Calculated properties

## Ta2V4O9 [P-3c1]
r2SCAN+U, from the elastic constants results
polycrystalline longitudinal sound velocity: 6.17 km/s
polycrystalline shear wave velocity vs: 3.14 km/s
elastic Debye temperature: 468 K

## Li3GeSb3Te7 [R3]
r2SCAN, from the elastic constants results
polycrystalline longitudinal sound velocity: 2.95 km/s
polycrystalline shear wave velocity vs: 1.76 km/s
elastic Debye temperature: 188 K

## SrMg(TeO3)2 [Pnma]
r2SCAN, from the elastic constants results
polycrystalline longitudinal sound velocity: 3.50 km/s
polycrystalline shear wave velocity vs: 2.01 km/s
elastic Debye temperature: 252 K

## AlN [F-43m]
r2SCAN, from the elastic constants results
polycrystalline longitudinal sound velocity: 10.89 km/s
polycrystalline shear wave velocity vs: 6.37 km/s
elastic Debye temperature: 943 K
lab value: AlN (P63mc): longitudinal speed of sound = 10.4 km/s, transverse speed of sound = 6.27 km/s (ceramic, density 3.23 g/cm3); AlN (wurtzite, P63mc): Debye temperature = 1150 K